Simulation summary

According to r2SCAN+SOC, Hf_Zr in YZr3N4 (Pm-3m, #221) (1 of 12 replaced) has a DOS within ~0.4 eV of E_F of 0.282 states/eV per atom. At the r²SCAN level, C_O (3-fold site) in CaPt2AuO6 (C2/m, #12) (1 of 18 replaced) shows a DOS within ~0.4 eV of E_F of 0.275 states/eV per atom.